r²SCAN+rVV10 predicts that an unsupported 4-cation-layer HfO2 (112) slab cleaved from the tetragonal P42/nmc phase (bare slab, Miller indices for a 3.6 × 3.6 × 5.2 Å cell) (remark: not checked against measurements; the film left that phase as it relaxed, and what it became depends on the search) has a mean bond length of O bound to 3 cations (at the surface) of 2.13 Å and a mean Bader charge of O bound to 3 cations (at the surface) of -1.31 e.

r²SCAN+rVV10 predicts that an unsupported (111) nanosheet comprising 8 cationic layers of orthorhombic Pca21-Hf0.5Zr0.5O2 (polar c axis, layer-by-layer Hf/Zr ordering, 4 adsorbed H2O per face per 45 Å² surface unit cell) (remark: not checked against measurements) has a mean bond length of O bound to 3 cations (at the polarization's negative face) of 2.11 Å, a mean Bader charge of O bound to 3 cations (at the polarization's negative face) of -1.32 e, a mean bond length of O bound to 4 cations (at the polarization's negative face) of 2.18 Å, a mean Bader charge of O bound to 4 cations (at the polarization's negative face) of -1.34 e, a mean bond length of OH bound to 1 cation (at the polarization's negative face) of 2.09 Å and a mean Bader charge of OH bound to 1 cation (at the polarization's negative face) of -0.67 e.

r²SCAN+rVV10 predicts that a free-standing (101) film of 5 cation layers cut from tetragonal (P42/nmc) ZrO2 (indexed on a 3.6 × 3.6 × 5.2 Å cell, with 4 × (O added as a peroxide) on each face per 45 Å² cell) (remark: not checked against measurements) has a mean bond length of O bound to 3 cations (at the face with the higher vacuum level) of 2.08 Å, a mean Bader charge of O bound to 3 cations (at the face with the higher vacuum level) of -1.29 e, a mean bond length of O bound to 4 cations (at the face with the higher vacuum level) of 2.23 Å, a mean Bader charge of O bound to 4 cations (at the face with the higher vacuum level) of -1.35 e, a mean bond length of peroxide O bound to 2 cations (at the face with the higher vacuum level) of 2.21 Å and a mean Bader charge of peroxide O bound to 2 cations (at the face with the higher vacuum level) of -0.64 e.